At the ensemble Monte Carlo (on r2SCAN's valleys corrected by HSE06, with an input set by hand) level, ordered Ga₀.₅Al₀.₅N [P3m1, trigonal] (bands: hse06, direction: fastest, kelvin: 300, field: 300, length: 50, alpha: 0.52) (remark: with an input chosen by hand) shows an average electron transit velocity for the first 50 nm traveled in a 300 kV/cm field of 2.74 10⁷ cm/s and a MC-simulated electron mobility μn along the applied field of 1500 cm²/Vs.

At the ensemble Monte Carlo (on r2SCAN's valleys corrected by HSE06, with an input set by hand) level, GaSr₃N₃ [P6₃/m, hexagonal] (bands: hse06, direction: fastest, kelvin: 300, field: 300, length: 50, alpha: 2.28) (remark: with an input chosen by hand) shows an average electron transit velocity for the first 50 nm traveled in a 300 kV/cm field of 2.06 10⁷ cm/s and a MC-simulated electron mobility μn along the applied field of 350 cm²/Vs.

At the ensemble Monte Carlo (on r2SCAN's valleys corrected by HSE06, with an input set by hand) level, delafossite GaCuO₂ [R-3m, rhombohedral] (bands: hse06, direction: fastest, kelvin: 300, field: 300, length: 50, screening: 0.161) (remark: with an input chosen by hand, with imaginary phonons left out) shows an average electron transit velocity for the first 50 nm traveled in a 300 kV/cm field of 1.49 10⁷ cm/s and a MC-simulated electron mobility μn along the applied field of 180 cm²/Vs.

According to ensemble Monte Carlo (on r2SCAN's valleys corrected by HSE06), MgGa2SnN4 [I-42m] has an average electron transit velocity for the first 50 nm traveled in a 300 kV/cm field of 4.06 10⁷ cm/s and an electron drift velocity vd at E = 300 kV/cm of 2.18 10⁷ cm/s.